Calculated properties

* interfacial Si diffusion step in Si(001)/SiO$_2$ model B (route Si³⁺–Si³⁺–O, entry #3, r(Si–Si) = 2.26 Å, θ(Si–O–Si) = 128°): PET-MAD (a learned potential) formation energy E$_f$ relative to the atom in bulk crystalline Si 4.08 eV, E$_{mig}$ 0.278 eV